[HSE06] CrCo3 (Pm-3m, no. 221): volume = 12.8 Å³/atom
[AM05] CuInSO (C2/m, no. 12): volume = 17.7 Å³/atom